Computed values

| crystal | space group | system | theory | result |
|---|---|---|---|---|
| Ir₈Cu₈CaSr₁₅O₄₈ | I4̄, #82 | - | r²SCAN+U | largest atomic magnetic moment 1.12 μ_B; volume magnetization μ0M 0.00 T; energy of the lowest non-ferromagnetic order relative to the ferromagnetic state -31 meV per magnetic atom |
| Hf₃SiC | Cmcm, #63 | Pd at infinite dilution | r2SCAN meta-GGA | Si-site substitutional solution enthalpy of Pd -0.32 eV; solution energy of Pd on the Si site at saturation 0.77 eV; Pd_Si defect relaxation volume ΔV_rel 3.7 Å³ |
| HfTiN2 | P4/mmm | - | r²SCAN+rVV10 | elongation of the equilibrium crystal shape 1.04; flatness of the crystal's equilibrium form 1; surface area fraction of the dominant form on the equilibrium crystal shape 63 %; average surface energy of the equilibrium crystal shape 1.91 J/m^2; nanoparticle formation energy (size 5 nm) -1.783 eV atom⁻¹; equilibrium morphology sphericity 0.82 |
| Ta₂Cd₃O₈ | C2/c, #15 | - | HSE06 hybrid DFT | calculated smallest direct band-gap energy Eg,dir 4.17 eV |